Computed values

At the harmonic transition-state theory on optB88-vdW//rev-vdW-DF2 level, the elementary step N(CH3)3* → CH3N(CH2)CH3* + H* at the Al/Ni-terminated (110) surface of NiAl (remark: the same calculation in rev-vdW-DF2 missed its lab check on barriers) shows a log10 k_f(200 °C) in s⁻¹ of -1.0, a log10 k_f(300 °C) in s⁻¹ of 1.4, a log10 k_f(400 °C) in s⁻¹ of 3.1, a log10 of the reverse rate coefficient in s⁻¹ per surface site at 300 °C, for unit coverages of the reacting species of 5.6 and a log10 of the reactive sticking probability at 300 °C of -6.5.
At the harmonic transition-state theory on r2SCAN+rVV10//rev-vdW-DF2 level, the reaction Co(Me-amd)2* → Co(CH3NC(CH3)NCH2)(Me-amd)* + H* on Al/Co-terminated CoAl(110) (Me-amd: N,N'-dimethylacetamidinate) (remark: the same calculation in rev-vdW-DF2 missed its lab check on barriers; may be bound too weakly, as this method favours another spin; the slab's lower magnetic state isn't used) shows a log10 k_f(200 °C) in s⁻¹ of 7.6, a log10 k_f(300 °C) in s⁻¹ of 8.4, a log10 k_f(400 °C) in s⁻¹ of 9.1 and a log10 of the reactive sticking probability at 300 °C of 0.0.
According to harmonic transition-state theory on optB88-vdW//rev-vdW-DF2, the elementary step C2* → 2C* on the (111) facet of Ir (remark: the same calculation in rev-vdW-DF2 missed its lab check on barriers) has a log10 k_f(200 °C) in s⁻¹ of 3.0, a log10 k_f(300 °C) in s⁻¹ of 4.7, a log10 k_f(400 °C) in s⁻¹ of 5.9 and a log10 of the reverse rate coefficient in s⁻¹ per surface site at 300 °C, for unit coverages of the reacting species of -3.0.
At the harmonic transition-state theory on rev-vdW-DF2 level, the surface reaction Al(CH3)3(ads) + RuCl4(ads) → Al(CH3)3Cl(ads) + RuCl3(ads) on Ru(0001) (remark: this method missed its lab check on barriers; only an estimate, as no saddle converged) shows a common logarithm of the rate constant of the forward reaction in s⁻¹ per site, at 200 °C and unit coverages of 10.8, a common logarithm of the rate constant of the forward reaction in s⁻¹ per site, at 300 °C and unit coverages of 11.2 and a common logarithm of the rate constant of the forward reaction in s⁻¹ per site, at 400 °C and unit coverages of 11.4.
At the harmonic transition-state theory on rev-vdW-DF2 level, dissociation of adsorbed AlH3I into AlH2I* and H* on Al-terminated Al3Ta(110) (remark: this method missed its lab check on barriers) shows a log10 k_f(200 °C) in s⁻¹ of 11.0, a log10 k_f(300 °C) in s⁻¹ of 11.4, a log10 k_f(400 °C) in s⁻¹ of 11.7 and a log10 of the reverse rate coefficient in s⁻¹ per surface site at 300 °C, for unit coverages of the reacting species of 12.7.
At the harmonic transition-state theory on RPBE//rev-vdW-DF2 level, the reaction MoCpN* → Mo(Cp)* + N* on Mo(110) shows a log10 k_f(200 °C) in s⁻¹ of 3.3, a log10 k_f(300 °C) in s⁻¹ of 5.1, a log10 k_f(400 °C) in s⁻¹ of 6.3 and a log10 of the reverse rate coefficient in s⁻¹ per surface site at 300 °C, for unit coverages of the reacting species of 8.2.
According to harmonic transition-state theory on optB88-vdW//rev-vdW-DF2, CH3NCH2* → CH3NCH* + H* on the Ni/Si-terminated NiSi(010) surface (lattice parameters b < a < c) (remark: the same calculation in rev-vdW-DF2 missed its lab check on barriers) has a log10 k_f(200 °C) in s⁻¹ of 4.8, a log10 k_f(300 °C) in s⁻¹ of 6.4, a log10 k_f(400 °C) in s⁻¹ of 7.4, a log10 of the reverse rate coefficient in s⁻¹ per surface site at 300 °C, for unit coverages of the reacting species of 6.7 and a log10 of the reactive sticking probability at 300 °C of 0.0.
According to harmonic transition-state theory on RPBE//rev-vdW-DF2, the surface reaction CHCOH_ads → COH_ads + CH_ads over Rh(111) (remark: no saddle, as the path falls straight to the products) has a log10 k_f(200 °C) in s⁻¹ of 7.8, a log10 k_f(300 °C) in s⁻¹ of 8.7, a log10 k_f(400 °C) in s⁻¹ of 9.3, a log10 of the reverse rate coefficient in s⁻¹ per surface site at 300 °C, for unit coverages of the reacting species of 3.1 and a log10 of the reactive sticking probability at 300 °C of 0.0.
At the harmonic transition-state theory on optB88-vdW//rev-vdW-DF2 level, the reaction cod* + O* → cyclo[CH2CH2CHCHCH2CHCHCH]* + OH* on Cu(111) (cod: 1,5-cyclooctadiene) (remark: the same calculation in rev-vdW-DF2 missed its lab check on barriers) shows a common logarithm of the rate constant of the forward reaction in s⁻¹ per site, at 200 °C and unit coverages of 6.8, a common logarithm of the rate constant of the forward reaction in s⁻¹ per site, at 300 °C and unit coverages of 7.7, a common logarithm of the rate constant of the forward reaction in s⁻¹ per site, at 400 °C and unit coverages of 8.4 and a log10 of the reverse rate coefficient in s⁻¹ per surface site at 300 °C, for unit coverages of the reacting species of 7.5.
At the harmonic transition-state theory on r2SCAN+rVV10//rev-vdW-DF2 level, Ta(HCl)(NH)(ads) → Ta(NH)(ads) + HCl(ads) on ε-TaN(10-11) (N termination) (remark: the same calculation in rev-vdW-DF2 missed its lab check on barriers; a lower path, on which other bonds change too, may exist; a reactant or product has no intact minimum; further bonds break past the saddle) shows a log10 k_f(200 °C) in s⁻¹ of 6.1, a log10 k_f(300 °C) in s⁻¹ of 7.3 and a log10 k_f(400 °C) in s⁻¹ of 8.2.
According to harmonic transition-state theory on optB88-vdW//rev-vdW-DF2, the reaction Ni(dmap)2* + H* → Ni(dmap)* + Hdmap* on Ni-terminated δ-Ni2Si(100) (axes b < a < c) (Hdmap: 1-dimethylamino-2-propanol, dmap: 1-dimethylamino-2-propoxide) (remark: the same calculation in rev-vdW-DF2 missed its lab check on barriers; a lower path, on which other bonds change too, may exist; only an estimate, as no saddle converged) has a common logarithm of the rate constant of the forward reaction in s⁻¹ per site, at 200 °C and unit coverages of 1.2, a common logarithm of the rate constant of the forward reaction in s⁻¹ per site, at 300 °C and unit coverages of 3.4, a common logarithm of the rate constant of the forward reaction in s⁻¹ per site, at 400 °C and unit coverages of 4.9 and a log10 of the reverse rate coefficient in s⁻¹ per surface site at 300 °C, for unit coverages of the reacting species of -7.6.
At the harmonic transition-state theory on RPBE//rev-vdW-DF2 level, the transfer of one hydrogen atom from adsorbed (CH3)3CNH2 to the Mo/N-terminated β-Mo2N(001) surface to leave adsorbed CH3C(CH2)(CH3)NH2 shows a log10 k_f(200 °C) in s⁻¹ of 4.0, a log10 k_f(300 °C) in s⁻¹ of 5.5, a log10 k_f(400 °C) in s⁻¹ of 6.5, a log10 of the reverse rate coefficient in s⁻¹ per surface site at 300 °C, for unit coverages of the reacting species of 5.6 and a log10 of the reactive sticking probability at 300 °C of -8.4.
According to harmonic transition-state theory on r2SCAN+rVV10//rev-vdW-DF2, the reaction Mo(N(CH3)2)4* + H* → Mo(N(CH3)2)3* + HN(CH3)2* on Si-terminated Mo3Si(110) (remark: the same calculation in rev-vdW-DF2 missed its lab check on barriers; an adsorbed state has a lower form, perhaps behind a barrier; the program warned about an electronic state; only an estimate, as no saddle converged) has a common logarithm of the rate constant of the forward reaction in s⁻¹ per site, at 200 °C and unit coverages of 3.3, a common logarithm of the rate constant of the forward reaction in s⁻¹ per site, at 300 °C and unit coverages of 5.1 and a common logarithm of the rate constant of the forward reaction in s⁻¹ per site, at 400 °C and unit coverages of 6.4.
According to harmonic transition-state theory on RPBE//rev-vdW-DF2, the RuO4* → RuO3* + O* step on ruthenium/silicon-terminated CsCl-type RuSi(110) (remark: the surface itself rearranges; a reactant or product has no intact minimum) has a log10 k_f(200 °C) in s⁻¹ of 4.7, a log10 k_f(300 °C) in s⁻¹ of 6.2, a log10 k_f(400 °C) in s⁻¹ of 7.3 and a log10 of the reactive sticking probability at 300 °C of 0.0.
At the harmonic transition-state theory on rev-vdW-DF2 level, MoO(OH)Br2* + H* → MoOBr2* + H2O* on Si-terminated tetragonal MoSi2(112) (remark: this method missed its lab check on barriers; the surface itself rearranges; only an estimate, as no saddle converged; further bonds break past the saddle) shows a common logarithm of the rate constant of the forward reaction in s⁻¹ per site, at 200 °C and unit coverages of 4.3, a common logarithm of the rate constant of the forward reaction in s⁻¹ per site, at 300 °C and unit coverages of 5.9, a common logarithm of the rate constant of the forward reaction in s⁻¹ per site, at 400 °C and unit coverages of 7.1 and a log10 of the reverse rate coefficient in s⁻¹ per surface site at 300 °C, for unit coverages of the reacting species of 11.8.
According to harmonic transition-state theory on optB88-vdW//rev-vdW-DF2, the fragmentation of the cyclic adsorbate C(CH2CH3)(SiH2)CHCHCHCH into ethyl-Cp and SiH2 adspecies on the silicon-terminated (111) facet of CoSi2 (remark: the same calculation in rev-vdW-DF2 missed its lab check on barriers) has a log10 k_f(200 °C) in s⁻¹ of 8.5, a log10 k_f(300 °C) in s⁻¹ of 9.3, a log10 k_f(400 °C) in s⁻¹ of 9.9 and a log10 of the reverse rate coefficient in s⁻¹ per surface site at 300 °C, for unit coverages of the reacting species of 5.0.
At the harmonic transition-state theory on optB88-vdW//rev-vdW-DF2 level, the reaction Al(C2H5)3Cl* + TiCpCl2* → Ti(C2H5)CpCl2* + Al(C2H5)2Cl* on Al-terminated γ-TiAl(110) (remark: the same calculation in rev-vdW-DF2 missed its lab check on barriers; a lower path, on which other bonds change too, may exist; only an estimate, as no saddle converged; further bonds break past the saddle) shows a common logarithm of the rate constant of the forward reaction in s⁻¹ per site, at 200 °C and unit coverages of -3.0, a common logarithm of the rate constant of the forward reaction in s⁻¹ per site, at 300 °C and unit coverages of -0.3, a common logarithm of the rate constant of the forward reaction in s⁻¹ per site, at 400 °C and unit coverages of 1.5 and a log10 of the reverse rate coefficient in s⁻¹ per surface site at 300 °C, for unit coverages of the reacting species of 2.6.
At the harmonic transition-state theory on r2SCAN+rVV10//rev-vdW-DF2 level, direct dissociation of CO* to adsorbed C and adsorbed O over Ni(111) (remark: the same calculation in rev-vdW-DF2 missed its lab check on barriers) shows a log10 k_f(200 °C) in s⁻¹ of -17.0, a log10 k_f(300 °C) in s⁻¹ of -11.9, a log10 k_f(400 °C) in s⁻¹ of -8.3, a log10 of the reverse rate coefficient in s⁻¹ per surface site at 300 °C, for unit coverages of the reacting species of -1.8 and a log10 of the reactive sticking probability at 300 °C of -10.6.
According to harmonic transition-state theory on rev-vdW-DF2, dissociation of adsorbed CHNH2 into CNH2* and H* on Si-terminated TaSi2(10-12) (remark: this method missed its lab check on barriers; the surface itself rearranges) has a log10 k_f(200 °C) in s⁻¹ of 5.2, a log10 k_f(300 °C) in s⁻¹ of 6.6, a log10 k_f(400 °C) in s⁻¹ of 7.6 and a log10 of the reverse rate coefficient in s⁻¹ per surface site at 300 °C, for unit coverages of the reacting species of 5.4.
At the harmonic transition-state theory on r2SCAN+rVV10//rev-vdW-DF2 level, the surface reaction RuCl2(CO)3(ads) + AlCl2(ads) → RuCl(CO)3(ads) + AlCl3(ads) on Al-terminated RuAl(100) (remark: the same calculation in rev-vdW-DF2 missed its lab check on barriers; no saddle, as the path falls straight to the products) shows a common logarithm of the rate constant of the forward reaction in s⁻¹ per site, at 200 °C and unit coverages of 11.1, a common logarithm of the rate constant of the forward reaction in s⁻¹ per site, at 300 °C and unit coverages of 11.3, a common logarithm of the rate constant of the forward reaction in s⁻¹ per site, at 400 °C and unit coverages of 11.5 and a log10 of the reverse rate coefficient in s⁻¹ per surface site at 300 °C, for unit coverages of the reacting species of 0.8.
According to harmonic transition-state theory on r2SCAN+rVV10//rev-vdW-DF2, CH2* + NH2* formation from CH2NH2* on the (210) plane of TiSi with a terminating Si layer (unit cell edges b < c < a) (remark: the same calculation in rev-vdW-DF2 missed its lab check on barriers) has a log10 k_f(200 °C) in s⁻¹ of 3.0, a log10 k_f(300 °C) in s⁻¹ of 4.9, a log10 k_f(400 °C) in s⁻¹ of 6.2 and a log10 of the reverse rate coefficient in s⁻¹ per surface site at 300 °C, for unit coverages of the reacting species of -1.6.
According to harmonic transition-state theory on RPBE//rev-vdW-DF2, the elementary step CH3CCH* → CH3CC* + H* at the Al/Sc-terminated (111) surface of Al3Sc has a log10 k_f(200 °C) in s⁻¹ of -0.7, a log10 k_f(300 °C) in s⁻¹ of 1.8, a log10 k_f(400 °C) in s⁻¹ of 3.5, a log10 of the reverse rate coefficient in s⁻¹ per surface site at 300 °C, for unit coverages of the reacting species of 6.0 and a log10 of the reactive sticking probability at 300 °C of -3.3.
At the harmonic transition-state theory on optB88-vdW//rev-vdW-DF2 level, Al(N(CH3)2)Cl2* → Al(N(CH3)2)Cl* + Cl* on the Al-terminated Al3Ti(110) surface (remark: the same calculation in rev-vdW-DF2 missed its lab check on barriers) shows a log10 k_f(200 °C) in s⁻¹ of 10.1, a log10 k_f(300 °C) in s⁻¹ of 10.6, a log10 k_f(400 °C) in s⁻¹ of 11.0, a log10 of the reverse rate coefficient in s⁻¹ per surface site at 300 °C, for unit coverages of the reacting species of 12.1 and a log10 of the reactive sticking probability at 300 °C of 0.0.
At the harmonic transition-state theory on rev-vdW-DF2 level, Si2H6* + F* → SiH3SiH2* + HF* on Si-terminated tetragonal WSi2(112) (remark: this method missed its lab check on barriers) shows a common logarithm of the rate constant of the forward reaction in s⁻¹ per site, at 200 °C and unit coverages of -7.3, a common logarithm of the rate constant of the forward reaction in s⁻¹ per site, at 300 °C and unit coverages of -3.9, a common logarithm of the rate constant of the forward reaction in s⁻¹ per site, at 400 °C and unit coverages of -1.5 and a log10 of the reverse rate coefficient in s⁻¹ per surface site at 300 °C, for unit coverages of the reacting species of 3.0.
According to harmonic transition-state theory on optB88-vdW//rev-vdW-DF2, the reaction Al(C2H5)(hfac)* → Al(C2H5)* + hfac* on Al-terminated θ-CuAl2(001) (hfac: hexafluoroacetylacetonate) (remark: the same calculation in rev-vdW-DF2 missed its lab check on barriers; no saddle was found on the path) has a log10 k_f(200 °C) in s⁻¹ of 0.9, a log10 k_f(300 °C) in s⁻¹ of 3.3 and a log10 k_f(400 °C) in s⁻¹ of 5.0.
At the harmonic transition-state theory on rev-vdW-DF2 level, the surface reaction Al(CH3)Br_ads → AlBr_ads + CH3_ads over W(110) (remark: this method missed its lab check on barriers; a bond is so stretched that an adsorbate may be little more than its pieces; the barrier may be far too high, as the path may not begin at the reactant's lowest pose; no saddle, as the path falls straight to the products) shows a log10 k_f(200 °C) in s⁻¹ of 7.5, a log10 k_f(300 °C) in s⁻¹ of 8.3 and a log10 k_f(400 °C) in s⁻¹ of 8.8.
According to harmonic transition-state theory on RPBE//rev-vdW-DF2, the reaction TiCl4* + Si* → TiCl3* + SiCl* on Si-terminated C49-TiSi2(021) (axes a < c < b) (remark: the barrier may be too low, as DFT didn't follow the whole path; DFT didn't follow the whole path) has a common logarithm of the rate constant of the forward reaction in s⁻¹ per site, at 200 °C and unit coverages of 3.9, a common logarithm of the rate constant of the forward reaction in s⁻¹ per site, at 300 °C and unit coverages of 5.2 and a common logarithm of the rate constant of the forward reaction in s⁻¹ per site, at 400 °C and unit coverages of 6.1.
At the harmonic transition-state theory on r2SCAN+rVV10//rev-vdW-DF2 level, the reaction SiCl2N(C(CH3)(NCH3))(CH3)* → Me-amd* + SiCl2* on Si-terminated MnP-type RhSi(011) (axes b < a < c) (Me-amd: N,N'-dimethylacetamidinate) (remark: the same calculation in rev-vdW-DF2 missed its lab check on barriers) shows a log10 k_f(200 °C) in s⁻¹ of 5.6, a log10 k_f(300 °C) in s⁻¹ of 6.8, a log10 k_f(400 °C) in s⁻¹ of 7.7 and a log10 of the reverse rate coefficient in s⁻¹ per surface site at 300 °C, for unit coverages of the reacting species of 5.9.
At the harmonic transition-state theory on rev-vdW-DF2 level, the reaction iPr-amd* → CH3CH(CH3)NC(CH2)NCH(CH3)CH3* + H* on Si-terminated NiSi2(111) (iPr-amd: N,N'-diisopropylacetamidinate) (remark: this method missed its lab check on barriers) shows a log10 k_f(200 °C) in s⁻¹ of 5.4, a log10 k_f(300 °C) in s⁻¹ of 6.7, a log10 k_f(400 °C) in s⁻¹ of 7.6 and a log10 of the reverse rate coefficient in s⁻¹ per surface site at 300 °C, for unit coverages of the reacting species of 6.1.
According to harmonic transition-state theory on RPBE//rev-vdW-DF2, the reaction CH3CH2CH2* → CH3CH2CH* + H* on Pt(111) has a log10 k_f(200 °C) in s⁻¹ of 5.8, a log10 k_f(300 °C) in s⁻¹ of 7.1, a log10 k_f(400 °C) in s⁻¹ of 7.9 and a log10 of the reverse rate coefficient in s⁻¹ per surface site at 300 °C, for unit coverages of the reacting species of 6.9.
At the harmonic transition-state theory on optB88-vdW//rev-vdW-DF2 level, the reaction Al(Me-amd)Cl2* → Al(Me-amd)Cl* + Cl* on Al/Rh-terminated RhAl(110) (Me-amd: N,N'-dimethylacetamidinate) (remark: the same calculation in rev-vdW-DF2 missed its lab check on barriers) shows a log10 k_f(200 °C) in s⁻¹ of 12.2, a log10 k_f(300 °C) in s⁻¹ of 12.4, a log10 k_f(400 °C) in s⁻¹ of 12.5, a log10 of the reverse rate coefficient in s⁻¹ per surface site at 300 °C, for unit coverages of the reacting species of 9.8 and a log10 of the reactive sticking probability at 300 °C of 0.0.
At the harmonic transition-state theory on RPBE//rev-vdW-DF2 level, the elementary step *Al(CH3CH(CH2)CH3)2 → *Al(CH3CH(CH2)CH3) + *CH3CH(CH2)CH3 over the Al–Ir-terminated IrAl (110) facet shows a log10 k_f(200 °C) in s⁻¹ of 8.8, a log10 k_f(300 °C) in s⁻¹ of 9.5, a log10 k_f(400 °C) in s⁻¹ of 10.0 and a log10 of the reverse rate coefficient in s⁻¹ per surface site at 300 °C, for unit coverages of the reacting species of 3.6.